{"compound": "Ta5AlSb2", "space_group": "I4/mcm", "system": "gap: HSE06", "method": "Meep, on PBEsol", "mask's difference in best focus between two pitches [nm]": 4.8, "contrast of the mask's dense lines [%]": 95.7}
{"compound": "chalcopyrite LiGaTe₂", "system": "gap: HSE06", "method": "Meep, on r2SCAN+rVV10 with the gap of HSE06", "mask's difference in best focus between two pitches [nm]": 6.1, "contrast of the mask's dense lines [%]": 95.3}
{"compound": "TbZnSn", "space_group": "P6₃/mmc, No. 194", "system": "gap: HSE06", "method": "an index that was given by hand", "remark": "with an index that was given by hand", "mask's difference in best focus between two pitches [nm]": 6.2, "thickness for an optical density of 3 at 193 nm [nm]": 44, "contrast of the mask's dense lines [%]": 94.4, "film's refractive index n at 193 nm": 2.00, "film's extinction coefficient k at 193 nm": 2.40}
{"compound": "LaOTe", "space_group": "P4/nmm, No. 129", "system": "gap: HSE06", "method": "Meep, on r2SCAN", "mask's difference in best focus between two pitches [nm]": 5.9, "contrast of the mask's dense lines [%]": 97.8}